Relaxed structures from a DFT study of randomly placed Zn atoms on Ru sites in Ru (P63/mmc); 6.2 per 100 lattice sites

They can include metastable forms, forms that only their symmetry keeps from distorting, and reference structures, such as a clean host or a free molecule. Many lattices were held, and may come from another functional. Learned potentials proposed many of the starting structures, and made any amorphous part.

A periodic cell (180 Ru and 12 Zn atoms), relaxed in PBEsol with the lattice free:
192
Lattice="5.3672 -9.2927 -8.5023 10.7342 -0.0043 8.5069 -5.3621 -9.2926 8.5054" pbc="T T T"
Ru 5.374 -10.827 -5.301
Ru 4.02 -8.516 -5.334
Ru 6.699 -8.536 -5.335
Ru 5.389 -12.402 -3.189
Ru 4.02 -10.064 -3.241
Ru 6.714 -10.059 -3.229
Ru 9.395 -10.062 -3.208
Ru 5.372 -7.756 -3.24
Ru 2.687 -7.724 -3.224
Ru 8.03 -7.725 -3.239
Ru 4.018 -5.444 -3.232
Ru 2.684 -12.39 -3.148
Zn 2.688 -15.483 -1.07
Ru 1.33 -13.151 -1.064
Ru 4.027 -13.158 -1.095
Ru 6.725 -13.17 -1.087
Zn 5.358 -10.855 -1.064
Ru 8.031 -10.827 -1.082
Ru 10.722 -10.849 -1.082
Zn 1.324 -8.522 -1.065
Ru 4.045 -8.517 -1.068
Ru 6.686 -8.507 -1.058
Zn 9.4 -8.509 -1.061
Ru 12.099 -8.519 -1.064
Zn 5.358 -6.176 -1.06
Ru 8.051 -6.217 -1.072
Ru 1.349 -3.858 -1.064
Ru 2.71 -10.828 -1.047
Ru 2.703 -6.213 -1.05
Ru 3.994 -3.872 -1.029
Ru 2.669 -12.384 1.049
Ru 12.097 -10.072 1.048
Ru 0.006 -3.098 1.027
Ru 5.366 -3.093 1.015
Ru 0.008 -17.038 1.066
Ru 2.686 -17.027 1.099
Ru 1.352 -14.712 1.087
Ru 4.03 -14.735 1.095
Ru 6.741 -14.736 1.065
Ru 0.015 -12.393 1.088
Zn 5.363 -12.405 1.068
Ru 8.062 -12.397 1.07
Ru 10.722 -12.411 1.068
Ru 1.35 -10.059 1.102
Ru 4.03 -10.057 1.121
Ru 6.713 -10.071 1.087
Zn 9.404 -10.063 1.076
Ru 14.741 -10.074 1.071
Ru 2.697 -7.761 1.09
Ru 5.368 -7.75 1.107
Ru -0.008 -7.747 1.134
Ru 8.029 -7.745 1.109
Ru 10.749 -7.733 1.092
Ru 13.42 -7.746 1.077
Ru 1.344 -5.423 1.084
Ru 4.029 -5.417 1.109
Ru 6.746 -5.436 1.072
Ru 9.392 -5.434 1.069
Ru 2.677 -3.1 1.075
Ru 1.342 -0.769 1.064
Ru 4.036 -17.822 3.214
Ru 0.001 -15.491 3.202
Ru 2.689 -15.482 3.172
Ru 5.375 -15.478 3.194
Ru 8.056 -15.486 3.203
Ru -1.337 -13.164 3.151
Ru 1.342 -13.159 3.162
Ru 4.029 -13.173 3.233
Ru 6.711 -13.173 3.234
Ru 9.414 -13.159 3.19
Ru 12.06 -13.17 3.182
Ru 2.689 -10.851 3.196
Ru 8.05 -10.852 3.234
Ru 10.737 -10.854 3.229
Ru 0.006 -10.846 3.169
Ru 5.371 -10.847 3.221
Ru 13.408 -10.842 3.19
Ru -1.339 -8.518 3.191
Ru 1.341 -8.506 3.19
Ru 4.035 -8.508 3.209
Ru 6.717 -8.528 3.211
Ru 9.381 -8.514 3.22
Ru 12.089 -8.545 3.192
Ru 0.014 -6.198 3.19
Ru 2.688 -6.194 3.208
Ru 5.363 -6.201 3.175
Ru 8.065 -6.2 3.203
Ru 10.733 -6.198 3.205
Ru 13.416 -6.194 3.177
Zn -1.341 -3.867 3.188
Ru 1.373 -3.875 3.186
Ru 3.993 -3.869 3.207
Zn 6.699 -3.87 3.194
Ru 9.415 -3.873 3.187
Ru 2.685 -1.55 3.163
Ru 5.359 -1.537 3.191
Ru 5.373 -17.031 5.274
Ru 8.052 -17.04 5.316
Ru 1.351 -14.74 5.279
Ru 4.024 -14.727 5.337
Ru 6.718 -14.722 5.321
Ru 9.395 -14.713 5.314
Ru 12.072 -14.721 5.285
Ru -2.695 -12.392 5.302
Zn 0.004 -12.4 5.331
Ru 2.697 -12.39 5.306
Ru 5.358 -12.395 5.305
Ru 8.053 -12.394 5.331
Ru 10.741 -12.394 5.332
Ru -1.353 -10.055 5.303
Ru 1.357 -10.059 5.31
Ru 4.025 -10.066 5.338
Ru 6.719 -10.066 5.327
Ru 9.402 -10.072 5.303
Ru 12.092 -10.074 5.281
Ru -2.669 -7.759 5.277
Ru 2.677 -7.755 5.306
Ru 10.737 -7.751 5.263
Ru -0.001 -7.746 5.333
Ru 5.372 -7.74 5.309
Ru 8.05 -7.737 5.322
Ru -1.324 -5.424 5.321
Ru 1.345 -5.423 5.308
Ru 4.036 -5.423 5.329
Ru 9.392 -5.416 5.274
Ru 12.08 -5.431 5.294
Ru 2.687 -3.084 5.328
Ru 5.365 -3.099 5.341
Ru 8.051 -3.104 5.349
Ru 10.748 -3.106 5.326
Ru 6.706 -0.775 5.321
Ru 6.715 -5.422 5.361
Ru 9.377 -17.812 7.436
Ru 5.364 -15.464 7.44
Ru 8.067 -15.494 7.436
Ru 6.705 -13.184 7.443
Ru 9.41 -13.152 7.435
Ru -2.673 -10.875 7.429
Ru 2.676 -10.861 7.399
Ru 5.373 -10.847 7.415
Ru 8.064 -10.835 7.447
Ru -4.027 -8.527 7.43
Ru 1.351 -8.53 7.436
Ru 4.031 -8.511 7.42
Ru 6.72 -8.52 7.443
Ru 9.364 -8.537 7.437
Ru 0.024 -6.206 7.44
Ru 2.663 -6.183 7.434
Ru 5.389 -6.202 7.442
Zn 10.739 -6.208 7.442
Ru 6.705 -3.861 7.426
Ru 8.057 -1.563 7.436
Ru 10.716 -15.496 7.457
Ru 1.366 -13.161 7.488
Ru 4.027 -13.162 7.451
Ru 10.747 -10.87 7.452
Ru -0.009 -10.826 7.474
Ru -1.327 -8.531 7.456
Ru 8.035 -6.202 7.466
Ru 4.023 -3.868 7.452
Ru 9.387 -3.858 7.454
Ru 10.751 -1.523 7.452
Ru 8.05 -3.096 9.545
Ru 6.697 -14.722 9.578
Ru 9.395 -14.713 9.563
Ru 2.689 -12.417 9.565
Ru 5.383 -12.411 9.567
Ru 8.043 -12.392 9.575
Ru -1.324 -10.067 9.576
Ru 1.323 -10.064 9.592
Zn 4.027 -10.07 9.558
Ru 6.731 -10.066 9.585
Ru 9.38 -10.077 9.555
Ru 8.06 -7.75 9.571
Ru 0.004 -7.738 9.566
Ru 2.668 -7.717 9.566
Ru 5.383 -7.736 9.584
Ru 4.025 -5.431 9.556
Ru 6.692 -5.42 9.576
Ru 9.38 -5.42 9.562
Ru 6.699 -13.169 11.696
Ru 2.691 -10.828 11.711
Ru 5.372 -10.849 11.733
Ru 8.062 -10.848 11.704
Ru 1.351 -8.519 11.688
Ru 4.022 -8.535 11.732
Ru 6.718 -8.511 11.685
Ru 5.368 -6.2 11.7
Ru 8.042 -6.206 11.715
Ru 4.028 -10.074 13.812
Ru 6.722 -10.065 13.822
Ru 5.372 -7.742 13.834

A periodic cell (180 Ru and 12 Zn atoms), relaxed in PBEsol with the lattice free:
192
Lattice="-8.0508 9.2921 -4.2539 -2.6833 4.6422 12.753 10.739 9.295 -0.0025" pbc="T T T"
Ru -6.709 8.524 -3.235
Ru -5.364 10.842 -3.185
Ru -2.687 10.849 -3.205
Ru -4.033 13.167 -3.191
Ru -1.327 13.17 -3.21
Ru 0.006 15.49 -3.191
Ru 2.685 15.49 -3.228
Ru 1.353 17.799 -3.221
Zn -4.026 5.415 -1.082
Ru -1.301 5.427 -1.066
Ru 1.34 5.444 -1.06
Ru -5.366 7.736 -1.107
Ru -0.018 7.725 -1.074
Ru 2.685 7.715 -1.06
Ru -2.694 7.756 -1.05
Ru -1.37 10.043 -1.08
Ru -6.699 10.057 -1.066
Ru -4.008 10.068 -1.073
Zn 1.332 10.082 -1.057
Zn 4.029 10.085 -1.058
Ru -5.376 12.376 -1.078
Ru -2.674 12.382 -1.051
Ru -0.009 12.421 -1.077
Ru 8.072 12.38 -1.055
Ru -1.33 14.704 -1.07
Ru 1.349 14.687 -1.062
Ru 4.012 14.717 -1.079
Ru -0.015 17.038 -1.082
Zn 2.676 17.042 -1.067
Ru 6.729 10.066 -1.036
Ru 2.682 12.425 -1.047
Ru 5.364 12.413 -1.011
Ru -8.038 10.819 1.017
Ru -2.694 10.829 1.023
Ru -6.708 13.166 1.032
Ru -4.028 13.166 1.021
Ru -1.351 13.173 1.026
Ru 1.339 13.156 1.044
Ru 0.03 15.493 1.046
Ru -1.345 17.822 1.045
Ru 0.007 1.55 1.071
Ru -1.328 3.871 1.062
Ru 1.342 3.868 1.058
Ru -2.693 6.158 1.054
Ru -0.014 6.198 1.084
Ru 2.683 6.19 1.058
Ru 5.369 6.191 1.083
Ru -6.734 8.543 1.088
Ru -4.021 8.521 1.059
Ru -1.34 8.518 1.051
Ru 1.363 8.517 1.086
Ru 4.026 8.52 1.103
Ru 6.707 8.515 1.051
Ru -5.372 10.841 1.06
Ru -0.011 10.834 1.103
Ru 2.688 10.84 1.115
Ru 5.377 10.826 1.095
Ru 8.046 10.857 1.052
Ru 4.018 13.149 1.065
Ru 6.743 13.197 1.062
Ru -2.677 15.483 1.061
Ru 2.678 15.508 1.085
Zn 5.347 15.508 1.069
Ru 1.34 17.815 1.109
Ru 0.009 12.387 3.149
Ru 2.672 12.386 3.149
Ru 5.363 12.376 3.137
Ru 0.005 3.094 3.198
Zn -4.04 5.423 3.208
Ru -1.33 5.411 3.183
Ru 1.332 5.42 3.18
Ru 4.024 5.428 3.186
Ru 2.686 7.737 3.196
Ru 5.388 7.743 3.191
Ru -5.378 7.785 3.221
Ru -2.679 7.755 3.177
Ru -0.011 7.76 3.189
Ru -6.686 10.038 3.211
Ru -1.34 10.035 3.156
Ru -4.037 10.053 3.179
Ru 1.336 10.069 3.159
Ru 4.041 10.087 3.187
Ru 6.721 10.064 3.199
Ru 9.383 10.088 3.167
Zn -8.046 12.382 3.168
Ru -5.366 12.383 3.178
Zn -2.683 12.387 3.189
Ru 8.075 12.358 3.18
Ru -4.031 14.734 3.175
Ru -1.331 14.733 3.171
Ru 1.362 14.708 3.188
Ru 3.989 14.707 3.196
Ru -2.683 17.032 3.185
Ru -0.002 17.039 3.181
Ru 2.691 17.042 3.181
Ru 1.329 19.35 3.197
Ru -1.361 3.873 5.266
Ru -2.662 6.203 5.346
Ru 0.004 6.189 5.324
Ru 2.675 6.208 5.298
Ru -4.016 8.5 5.321
Ru -1.345 8.497 5.313
Ru 1.362 8.515 5.309
Ru 4.025 8.518 5.302
Ru -8.059 10.842 5.331
Ru -5.346 10.85 5.3
Zn -0.013 10.835 5.31
Ru 2.694 10.845 5.326
Ru 5.367 10.815 5.327
Ru 8.061 10.843 5.315
Ru -9.392 13.167 5.334
Ru -6.705 13.159 5.345
Ru -4.017 13.168 5.344
Ru 1.347 13.163 5.323
Zn 4.055 13.155 5.317
Ru 6.744 13.154 5.334
Ru -5.364 15.49 5.312
Ru -2.668 15.462 5.31
Ru 0.002 15.485 5.292
Ru 2.666 15.478 5.307
Ru 5.386 15.514 5.337
Ru -4.029 17.815 5.309
Ru -1.343 17.808 5.311
Ru 1.35 17.795 5.328
Ru 4.032 17.817 5.314
Ru -0.004 20.15 5.296
Ru -2.704 10.84 5.351
Ru -1.331 13.189 5.354
Ru 1.354 5.443 7.445
Ru -5.376 7.739 7.41
Ru 0.004 7.748 7.434
Ru -4.024 10.064 7.423
Ru 4.028 10.069 7.432
Ru -8.05 12.388 7.412
Ru -5.358 12.391 7.437
Ru -2.675 12.39 7.43
Ru -6.71 14.718 7.437
Ru -4.034 14.716 7.429
Ru -1.337 14.718 7.448
Ru 1.351 14.716 7.447
Ru 4.018 14.715 7.443
Ru 6.723 14.704 7.381
Ru -2.686 17.034 7.415
Ru 0.001 17.039 7.406
Ru 2.695 17.032 7.378
Ru -1.337 19.352 7.437
Ru 1.342 19.352 7.396
Ru -1.339 5.432 7.453
Ru -2.672 7.72 7.465
Ru 2.691 7.71 7.457
Ru -6.705 10.066 7.451
Ru -1.34 10.061 7.477
Ru 1.35 10.061 7.48
Ru 6.713 10.064 7.452
Ru 0.006 12.375 7.466
Ru 2.685 12.383 7.476
Ru 5.396 12.391 7.48
Ru 8.038 12.385 7.456
Ru -5.365 17.037 7.451
Ru 0.01 21.677 7.463
Ru -8.028 10.846 9.523
Ru -5.355 10.843 9.509
Ru 0.001 10.837 9.544
Ru -1.323 13.184 9.545
Ru 1.339 13.171 9.545
Ru 4.022 13.16 9.542
Ru -2.694 15.482 9.533
Ru 0.01 15.47 9.513
Zn 5.396 15.479 9.544
Ru -1.368 17.805 9.547
Ru 4.042 17.81 9.547
Ru -2.667 6.19 9.58
Ru -0.016 6.187 9.562
Ru -4.024 8.536 9.559
Ru -1.343 8.517 9.574
Ru 1.351 8.509 9.575
Ru -2.695 10.828 9.559
Ru 2.695 10.843 9.572
Ru 5.374 10.83 9.582
Ru -6.71 13.143 9.561
Ru -4.025 13.163 9.556
Ru 6.722 13.152 9.576
Ru 2.706 15.479 9.551
Zn 1.355 17.802 9.552
Ru -1.336 5.427 11.696
Ru -2.685 7.735 11.7
Ru 0.001 7.739 11.672
Ru 1.336 10.085 11.682
Ru 4.018 10.08 11.676
Ru 2.7 12.371 11.686
Ru 5.368 12.389 11.677
Ru 6.684 14.72 11.718

A periodic cell (180 Ru and 12 Zn atoms), relaxed in PBEsol with the lattice free:
192
Lattice="1.338 -2.322 12.7487 -12.0822 -6.9736 0.0029 6.7089 -11.6149 -4.2525" pbc="T T T"
Ru -5.368 -17.044 -3.195
Ru -2.686 -17.04 -3.199
Ru -4.028 -14.718 -3.174
Ru -1.351 -14.721 -3.201
Ru 1.331 -14.742 -3.213
Ru -0.025 -12.387 -3.163
Zn 2.674 -12.398 -3.197
Ru 5.396 -12.387 -3.198
Ru 4.039 -10.06 -3.189
Ru -4.038 -17.827 -1.051
Ru -5.373 -15.493 -1.096
Ru -2.677 -15.494 -1.116
Ru -0.028 -15.495 -1.069
Ru -6.706 -13.179 -1.092
Ru -4.037 -13.172 -1.111
Ru -1.353 -13.174 -1.093
Ru 1.322 -13.174 -1.051
Ru 4.035 -13.141 -1.064
Ru 0.01 -10.86 -1.087
Ru 5.368 -10.856 -1.087
Ru -8.057 -10.844 -1.103
Ru -5.375 -10.846 -1.063
Ru -2.69 -10.849 -1.053
Ru -6.71 -8.517 -1.056
Ru -4.032 -8.521 -1.082
Ru -1.344 -8.517 -1.059
Ru 1.344 -8.515 -1.066
Ru 4.027 -8.512 -1.06
Ru -2.687 -6.206 -1.065
Ru -0.002 -6.202 -1.072
Ru 2.689 -6.211 -1.08
Ru 1.35 -3.874 -1.069
Ru 2.693 -10.86 -1.037
Ru -2.678 -17.031 1.045
Zn -4.032 -14.724 1.042
Ru -2.713 -12.396 1.037
Ru 2.706 -12.399 1.047
Ru 5.36 -12.388 1.041
Ru -4.033 -10.071 1.031
Ru -1.364 -10.057 1.017
Ru 1.355 -10.047 1.048
Ru -4.029 -5.419 1.036
Ru -1.335 -5.403 1.027
Ru -2.676 -3.11 1.015
Ru 0.01 -3.095 1.029
Ru -5.389 -17.037 1.074
Ru -6.726 -14.716 1.055
Ru -1.343 -14.719 1.058
Ru 1.316 -14.732 1.078
Zn -8.064 -12.39 1.063
Ru -5.36 -12.384 1.059
Zn -0.003 -12.379 1.072
Ru -9.413 -10.061 1.055
Ru -6.695 -10.065 1.07
Ru 4.022 -10.07 1.067
Ru -10.745 -7.763 1.07
Ru -8.053 -7.758 1.057
Ru -5.383 -7.76 1.071
Ru -2.683 -7.776 1.06
Ru 0.003 -7.75 1.064
Ru 2.686 -7.787 1.066
Ru -6.707 -5.41 1.061
Ru 1.314 -5.411 1.057
Ru 5.387 -10.846 3.148
Ru 0.011 -6.215 3.132
Ru -4.046 -17.82 3.16
Zn -1.34 -17.812 3.179
Ru -5.378 -15.464 3.186
Ru -2.697 -15.473 3.207
Ru 2.676 -15.492 3.164
Ru -0.007 -15.447 3.193
Ru -6.718 -13.167 3.226
Ru -4.033 -13.19 3.212
Ru -1.333 -13.179 3.22
Ru 1.324 -13.181 3.231
Ru 4.023 -13.153 3.19
Ru 6.704 -13.155 3.206
Ru -8.063 -10.836 3.212
Ru -5.387 -10.845 3.19
Zn -2.683 -10.837 3.186
Ru 0.035 -10.845 3.227
Ru 2.659 -10.842 3.176
Ru -9.401 -8.526 3.188
Ru -6.701 -8.513 3.194
Ru -4.031 -8.485 3.181
Ru -1.353 -8.48 3.169
Ru 1.341 -8.515 3.151
Ru 4.023 -8.519 3.189
Ru -8.058 -6.199 3.2
Ru -5.38 -6.215 3.172
Ru -2.683 -6.234 3.163
Ru 2.681 -6.197 3.213
Zn -4.018 -3.87 3.187
Zn -1.332 -3.867 3.203
Ru 1.366 -3.876 3.192
Ru 0.018 -1.523 3.198
Ru -4.027 -19.382 5.324
Zn -5.38 -17.038 5.31
Ru -2.68 -17.038 5.332
Ru -0.023 -17.027 5.332
Ru -6.746 -14.715 5.3
Ru -4.023 -14.696 5.306
Ru -1.354 -14.718 5.307
Ru 1.338 -14.718 5.319
Ru 4.023 -14.696 5.329
Ru -8.063 -12.404 5.28
Ru -5.367 -12.391 5.28
Ru -0.01 -12.392 5.302
Ru 2.672 -12.375 5.309
Ru 5.36 -12.407 5.298
Ru -9.407 -10.079 5.322
Ru -6.714 -10.068 5.32
Ru -1.344 -10.072 5.332
Ru 1.359 -10.077 5.313
Ru 3.994 -10.073 5.294
Ru -4.034 -10.041 5.344
Ru -10.746 -7.764 5.328
Ru -2.726 -7.769 5.324
Ru -8.069 -7.733 5.28
Ru -5.361 -7.739 5.325
Zn 0 -7.733 5.325
Ru 2.697 -7.741 5.319
Ru -6.692 -5.42 5.266
Ru -4.064 -5.403 5.336
Zn -1.348 -5.423 5.315
Ru 1.357 -5.405 5.305
Ru 0.008 -3.078 5.347
Ru -2.692 -12.382 5.353
Ru -2.697 -3.066 5.38
Ru -1.348 -17.815 7.417
Ru -2.697 -15.486 7.426
Ru 0.001 -15.484 7.44
Ru 2.673 -15.487 7.387
Zn -6.717 -13.164 7.439
Ru -1.362 -13.166 7.444
Ru 1.335 -13.168 7.437
Ru 4.018 -13.163 7.416
Ru 6.706 -13.165 7.438
Ru -8.066 -10.821 7.44
Ru -5.381 -10.806 7.44
Ru -2.688 -10.84 7.418
Ru -0.006 -10.838 7.423
Ru 2.687 -10.832 7.423
Ru -9.409 -8.549 7.444
Ru -6.706 -8.528 7.443
Ru 4.004 -8.537 7.433
Ru -5.351 -6.197 7.449
Ru 2.655 -6.2 7.441
Ru 1.355 -3.868 7.423
Ru -4.043 -17.795 7.463
Ru -5.357 -15.499 7.466
Ru -4.009 -13.165 7.451
Ru 5.357 -10.831 7.47
Ru -4.045 -8.528 7.452
Ru -1.348 -8.507 7.472
Ru 1.333 -8.522 7.473
Ru -2.705 -6.196 7.479
Ru 0.023 -6.19 7.512
Ru -1.345 -3.878 7.464
Ru -5.389 -17.054 9.548
Ru -0.011 -12.385 9.535
Ru -1.355 -5.425 9.55
Ru -6.721 -14.72 9.607
Ru -4.036 -14.71 9.559
Ru -1.339 -14.715 9.551
Ru -8.063 -12.388 9.587
Ru -5.381 -12.38 9.577
Ru -2.687 -12.391 9.574
Ru 2.664 -12.38 9.556
Ru -9.411 -10.053 9.571
Ru -6.717 -10.068 9.568
Ru -4.032 -10.069 9.567
Ru -1.349 -10.074 9.563
Ru 1.346 -10.09 9.575
Ru 4.012 -10.077 9.555
Ru -8.06 -7.746 9.596
Ru -5.377 -7.744 9.569
Ru -2.696 -7.747 9.576
Ru -0.007 -7.744 9.569
Ru 2.684 -7.741 9.565
Ru -4.034 -5.423 9.564
Ru 1.342 -5.417 9.579
Ru 0.005 -3.095 9.569
Ru -8.059 -10.836 11.689
Ru -9.399 -8.526 11.702
Ru -6.708 -8.526 11.703
Ru -4.032 -8.522 11.685
Ru -5.375 -6.193 11.693
Ru -2.691 -6.194 11.694
Ru 0 -6.193 11.691
Ru -1.343 -3.864 11.658
Ru 1.345 -3.867 11.675
